First-principles data

amorphous In-Zn oxide (In:Zn = 1:5), H atom (of a hydroxyl; nearest O at 1.024 and 1.54 Å; its O has Zn at 1.99 Å (which has 4 O), Zn at 2.04 Å (4 O), Zn at 2.16 Å (5 O)) at interstitial H (charge +1; as a hydroxyl; nearest metals Zn at 2.2 Å, Zn at 2.4 Å, Zn at 2.5 Å, Zn at 2.6 Å and Zn at 3.0 Å)
functional: LAK on r2SCAN geometries
remark: such values missed their lab check, which had only other elements; a learned potential made the glass; includes a lasting rearrangement of the glass
²H quadrupolar coupling constant (C_Q): 0.140 MHz
quadrupole asymmetry parameter η: 0.10

amorphous InGaZnO_x (In/Ga/Zn molar ratio 3/1/1), H atom (neighbours Ga at 1.79 Å (which has 4 O), In at 1.80 Å (4 O); nearest O at 2.50 and 2.55 Å) at an O vacancy with one H 2.1 Å away (charge -1; as H on metal; the missing O was bonded to 1 In and 3 Zn; the metals nearest to the vacant site are Zn at 1.6 Å, Zn at 1.9 Å, In at 2.0 Å, Zn at 2.7 Å and Zn at 3.3 Å)
functional: HSE06 on r2SCAN geometries
remark: such values missed their lab check, which had only other elements; a learned potential made the glass; it may ionize in a larger cell; metals trap two of the electrons, and in HSE06 such forms are almost never as stable as charge +1
²H quadrupolar coupling constant (C_Q): 0.074 MHz
quadrupole asymmetry parameter η: 0.17